Formula & Space group & Functional & K0 [GPa] \\
\hline
CaAl2GeO6 & P-1 & r2SCAN & 142 \\
KCuPtS3 & P-31m & r2SCAN & 59 \\
Br2Se2Sr3 & R-3m & r2SCAN+rVV10 & 24 \\
Zn2NHF2 & Cc & r2SCAN & 16 \\
BaGeO3 & Cmcm & r2SCAN & 63 \\
Mg8N8NaSr2Y & C2/m & r2SCAN & 107 \\
FeGa4 & P4/mmm & r2SCAN & 76 \\
AlGe2MgRb2 & Pmma & r2SCAN & 25 \\
Co8O32OsS7 & Pm & r2SCAN+U & 69 \\
C15LiNb12S6Ta6 & P-31m & r2SCAN & 125 \\
Cs2F6GaIn & P1 & r2SCAN & 21 \\
Hf9N18Zn8 & P3m1 & r2SCAN & 181 \\
Fe17O18 & P-1 & r2SCAN+U+rVV10 & 169 \\
AsCa3N & Pnma & r2SCAN+rVV10 & 67 \\
Co2Ga3Li2 & I4/mmm & PBEsol & 57 \\
AsB5N4Zr8 & P63/mmc & r2SCAN & 220 \\
PSiTa & P4/nmm & r2SCAN & 185 \\
BeSe4Zn3 & P-4m2 & r2SCAN+rVV10 & 71 \\
AlGa2Zr & P4/mmm & r2SCAN & 105 \\
CoGa7Sb8 & F-43m & r2SCAN+rVV10 & 56 \\
Ca3IrN & Cmcm & r2SCAN & 67 \\
PbCdTeO6 & P321 & r2SCAN & 131 \\
LiCaCuAl & F-43m & PBEsol & 53 \\
GeMg3Ru8V4 & Pm-3m & PBEsol & 226 \\